Computed values

r2SCAN+U gives CoBiSrSbO6 (No. 146) a calculated least direct gap of 3.14 eV.